DFT results

When an In atom (bonded to 6 O; 2.62 Å from the defect) at interstitial H (charge +1; as a hydroxyl; nearest metals Zn at 2.3 Å, Zn at 2.5 Å, Zn at 2.5 Å, In at 2.6 Å and In at 2.7 Å) in amorphous In-Ga-Zn-O (In:Ga:Zn = 3:1:2) is calculated with LAK on r²SCAN geometries (remark: such values missed their lab check, which had only other elements; a learned potential made the glass), the quadrupole coupling constant C_Q of ¹¹⁵In is -132 MHz.